Computed values

At the PBEsol level, orthorhombic TaWMo2Ge4Si4 (space group Imm2) (remark: doubtful: it includes the strain energy of another functional's geometry) shows an energy of mixing from WMoGe2Si2 and TaMoGe2Si2 in the Amm2 structure of 4.958 meV/atom.